Computed values

Calculations on GdBiCu2O2S2 (space group P4mm) with r2SCAN yield a field gradient Vzz (O) of -4.54 ×10²¹ V/m², a field gradient's asymmetry (O) of 0.62, a quadrupole coupling size (O) of 2.81 MHz and a highest NQR line (O) of 0.791 MHz. With r2SCAN, we obtain for MgCoAl5 (space group P4/mmm) a field gradient Vzz (Mg) of 0.30 ×10²¹ V/m², a field gradient's asymmetry (Mg) of 0.00, a quadrupole coupling size (Mg) of 1.47 MHz, a highest NQR line (Mg) of 0.440 MHz, a field gradient Vzz (Co) of 1.78 ×10²¹ V/m² and a field gradient's asymmetry (Co) of 0.00. Calculations on Sc2Pt4InGe (space group Amm2) with r2SCAN yield a field gradient Vzz (In) of 10.2 ×10²¹ V/m², a field gradient's asymmetry (In) of 0.41, a quadrupole coupling size (In) of 191 MHz, a highest NQR line (In) of 31.4 MHz, a field gradient Vzz (Ge) of 6.60 ×10²¹ V/m² and a field gradient's asymmetry (Ge) of 0.66. With r²SCAN+rVV10, we obtain for In2SiTe (space group I-42d) a field gradient Vzz (In) of -25.3 ×10²¹ V/m², a field gradient's asymmetry (In) of 0.46, a quadrupole coupling size (In) of 473 MHz, a highest NQR line (In) of 77.4 MHz, a field gradient Vzz (Si) of -0.174 ×10²¹ V/m² and a field gradient's asymmetry (Si) of 0.00. With r2SCAN, we obtain for CaAgAl2 (space group R-3m) a field gradient Vzz (Al) of 0.79 ×10²¹ V/m², a field gradient's asymmetry (Al) of 0.95, a quadrupole coupling size (Al) of 2.80 MHz and a highest NQR line (Al) of 0.747 MHz. Calculations on CdGa4Bi4S (space group R3m) with r²SCAN+rVV10 yield a field gradient Vzz (Cd) of -3.35 ×10²¹ V/m², a field gradient's asymmetry (Cd) of 0.00, a field gradient Vzz (S) of 2.20 ×10²¹ V/m², a field gradient's asymmetry (S) of 0.00, a quadrupole coupling size (S) of 3.69 MHz and a highest NQR line (S) of 1.84 MHz. Calculations on Au2Zn2Al (space group Cmc21) with r2SCAN yield a field gradient Vzz (Al) of 1.61 ×10²¹ V/m², a field gradient's asymmetry (Al) of 0.49, a quadrupole coupling size (Al) of 5.71 MHz and a highest NQR line (Al) of 1.64 MHz. With r²SCAN+rVV10, we obtain for PdCrSe4 (space group C2/m) a field gradient Vzz (Cr) of 1.41 ×10²¹ V/m², a field gradient's asymmetry (Cr) of 0.47, a quadrupole coupling size (Cr) of 5.11 MHz and a highest NQR line (Cr) of 2.65 MHz. Calculations on potassium hexaboride (space group Pm-3m) with r2SCAN yield a field gradient Vzz (K) of 0.00 ×10²¹ V/m², a field gradient Vzz (B) of -1.76 ×10²¹ V/m², a field gradient's asymmetry (B) of 0.00, a quadrupole coupling size (B) of 1.73 MHz and a highest NQR line (B) of 0.866 MHz. Calculations on LiTl2SnBr6 (space group P21/c) with r²SCAN+rVV10 yield a field gradient Vzz (Li) of -0.015 ×10²¹ V/m², a field gradient's asymmetry (Li) of 0.34, a quadrupole coupling size (Li) of 0.014 MHz, a highest NQR line (Li) of 0.007 MHz, a field gradient Vzz (Tl) of -3.40 ×10²¹ V/m² and a field gradient's asymmetry (Tl) of 0.95. Calculations on LiOsF6 (space group R-3) with r2SCAN yield a field gradient Vzz (Li) of -0.013 ×10²¹ V/m², a field gradient's asymmetry (Li) of 0.00, a quadrupole coupling size (Li) of 0.013 MHz, a highest NQR line (Li) of 0.006 MHz, a field gradient Vzz (F) of 14.4 ×10²¹ V/m² and a field gradient's asymmetry (F) of 0.06. Calculations on Ba2Fe2As4O11 (space group I4/mcm) with r²SCAN+U yield a field gradient Vzz (As) of -26.8 ×10²¹ V/m², a field gradient's asymmetry (As) of 0.42, a quadrupole coupling size (As) of 202 MHz and a highest NQR line (As) of 104 MHz.